First-principles data

formula	space group	system	theory	remark	result
HfTi3O8	C222	+2.4% uniaxial strain along [010]	PET-OMAD-S (machine-learned potential)	-	volume 12.0 Å³ per atom
TiMo2SnS8	C2/m	-	GFN1-xTB (tight binding)	doubtful: it relaxed to a cell whose proportions differ from the given one's by over 8%	volume 19.4 Å³ per atom
orthorhombic Cd₃In	#71	+1.6% uniaxial strain along [100]	PBEsol	-	lattice constant a 2.972 Å; lattice constant b 5.533 Å; lattice constant c 11.04 Å; density 8.270 g/cm³; mean distance to the nearest neighbour 2.972 Å; shortest distance from In to its first shell of neighbours 2.972 Å
wurtzite MgTe	P63mc	-	PET-OMAD-S (machine-learned potential)	-	shear modulus (Hill average) 11.52 GPa; Young's modulus (Hill average) 31.25 GPa; elastic constant C11 52.14 GPa; elastic constant C12 30.96 GPa; elastic constant C13 25.07 GPa; elastic constant C33 59.83 GPa
MgCd2Zn3Se6	P31m	+2.4% uniaxial strain along [1-100], other dimensions held	HSE06@PBE	-	calculated smallest direct gap 2.077 eV
cubic perovskite GeTiO₃	-	-	PBE	doubtful	hole mass (harmonic mean over directions) 1.489 m_e
CsKMgSe2	P-4m2	at 4.5 GPa	r2SCAN	-	change in volume -12.20 %
SiGe	P63/mmc	-	r2SCAN	-	volume 17.8 Å³ per atom
monoclinic HZO	#4	-0.8% biaxial strain in the (100) plane	PBE	-	longest distance from Hf to its first shell of neighbours 2.249 Å; strain normal to the (100) plane 0.596 %
Zn4S2SeTe	Pmm2	-	Stillinger-Weber (force field)	-	bulk modulus 87 GPa
hexagonal phosphorus pentafluoride	#194	on the lattice of AsF5	r2SCAN	-	calculated band gap 8.51 eV
cubic potassium fluoride	#225	+1% uniaxial strain along [001]	PBE+D3(BJ)	doubtful	hole mass (harmonic mean over directions) 2.835 m_e